Computed values

crystal & symmetry & case & theory & remark & bandgap at the r2SCAN peak stress [eV] \\
\hline
indium phosphide & No. 216 & tensile loading in the [211] direction, uniaxial stress state & HSE06 on r²SCAN geometries & on a coarse k-mesh that may miss the band edges & 0.27 \\